First-principles data

## H-transfer step from adsorbed CHC(O)O to the Mo(321) surface, CHC(O)O* → CC(O)O* + H*
optB88-vdW//rev-vdW-DF2 results
remark: the same calculation in rev-vdW-DF2 missed its lab check
transition-state energy relative to the adsorbed reactant: 0.44 eV

## the reaction NH3* → NH2* + H* on Rh(111) precovered with 4.0 Cl per nm², 1.01 nm² cell
r²SCAN+rVV10//rev-vdW-DF2 results
remark: the same calculation in rev-vdW-DF2 missed its lab check on clean surfaces' barriers; the slab's lower magnetic state isn't used
transition-state energy relative to the adsorbed reactant: 1.56 eV
E_a of the reverse step, with the products adsorbed apart as the reference: 1.11 eV
E_a,app (from the gas-phase reactant): 0.20 eV
change in apparent activation energy relative to the clean surface, both measured from the gas phase: 0.08 eV

## the reaction Ru(cod)(CO)* → Ru(cod)* + CO* on Ru(0001), cod: 1,5-cyclooctadiene
optB88-vdW//rev-vdW-DF2 results
remark: the same calculation in rev-vdW-DF2 missed its lab check; an earlier saddle may be higher
transition-state energy relative to the adsorbed reactant: 0.31 eV

## the reaction cyclo[CH(O)CHCHCHCH]* → cyclo[CCHCH(O)CHCH]* + H* on Ir(211)
rev-vdW-DF2 results
remark: this method missed its lab check
transition-state energy relative to the adsorbed reactant: 0.97 eV

## surface reaction Si3H8_ads → SiH3SiH2SiH2_ads + H_ads on NiSi(010) terminated by both Ni and Si atoms (axis convention b < a < c)
rev-vdW-DF2 results
remark: this method missed its lab check; an adsorbate has partly split; the barrier may be too low, as DFT didn't follow the whole path
transition-state energy relative to the adsorbed reactant: 0.28 eV

## SiH2CH3(a) → SiHCH3(a) + H(a) on the Si-terminated (112) face of the tetragonal polymorph of MoSi2
r²SCAN+rVV10//rev-vdW-DF2 results
remark: the same calculation in rev-vdW-DF2 missed its lab check; the saddle has no imaginary mode on a rigid slab
transition-state energy relative to the adsorbed reactant: 0.24 eV

## *CH3CH → *CH3 + *CH on the Al-terminated (100) facet of RuAl
r²SCAN+rVV10//rev-vdW-DF2 results
remark: the same calculation in rev-vdW-DF2 missed its lab check
transition-state energy relative to the adsorbed reactant: 1.40 eV

## breakdown of Al(CH2CHCH2)I already adsorbed on Al/Ni-terminated NiAl(110) into AlI* and CH2CHCH2*
optB88-vdW//rev-vdW-DF2 results
remark: the same calculation in rev-vdW-DF2 missed its lab check; the saddle has no imaginary mode on a rigid slab
transition-state energy relative to the adsorbed reactant: 0.55 eV